Computed values

* Cd₄Hg₂S₂Te₃Se in No. 8: PET-OMat-S+D3(BJ) (machine-learned potential) lowest q = 0 optical phonon frequency ν_opt (minus sign if imaginary) 11.93 cm^-1